Compound & Space group & Case & Theory & Remark & Result \\
\hline
MgNiIn(100) surface & No. 62 & t$_{film}$ = 8.5 Å & HSE12s+SOC & - & theoretical band gap 0.00 eV \\
barium manganese tungstate & I4/mmm, no. 139 & N incorporated on the O sublattice (N_O), site fraction 1/18 & DFT-r2SCAN & not the ground state & net spin moment of the cell 14 μB; largest spin moment on one atom 4.317 μB \\